We ran BLYP on a neutral Ni-on-Sn antisite (NiSn) in Sn2NiY6 (P-62m) (27-atom simulation cell, with respect to the elemental phases) (remark: doubtful: it includes the strain energy of another functional's geometry) and found that its energy of formation is 0.51 eV.

When a neutral Al-on-In antisite (AlIn) in ordered In0.2Al0.8P (I-4m2) (50-atom simulation cell, with respect to the elemental phases) is calculated with rVV10 (remark: doubtful: it includes the strain energy of another functional's geometry), the energy of formation is -1.18 eV.

We ran HSE06 hybrid DFT on a neutral La-site vacancy (VLa) in AlPd4La (Cmmm) (36-atom simulation cell, with respect to the elemental phases) (remark: doubtful: it includes the strain energy of another functional's geometry) and found that its energy of formation is 4.83 eV.

We ran HSE06 hybrid DFT on a neutral Cu-on-Ag antisite in Au4AgCu2 (Pbam) (28-atom cell, from the pure elements) (remark: doubtful: it includes the strain energy of another functional's geometry) and found that its energy of formation is 0.06 eV.

We ran DFT (PBEsol) on a neutral Zn vacancy (site 1 of 2) in MgCdZn2Te4 (Pm) (32-atom cell, from the pure elements) and found that its energy of formation is 2.40 eV.

When a neutral Ge-site vacancy (VGe) in Sn3GeSi2 (I-4m2) (30-atom simulation cell, with respect to the elemental phases) is calculated with r2SCAN meta-GGA, the energy of formation is 2.11 eV.

When neutral Li in an interstitial position (Li_i) in AlY3O6 (R-3) (40-atom simulation cell, with respect to the elemental phases) is calculated with BLYP (remark: doubtful: it includes the strain energy of another functional's geometry), the energy of formation is 2.10 eV.

We ran r2SCAN+SOC on a neutral Rh vacancy (site 2 of 2) in TaRu2RhAl2 (P4mm) (48-atom cell, from the pure elements) (remark: doubtful: it includes the strain energy of another functional's geometry) and found that its energy of formation is 2.92 eV.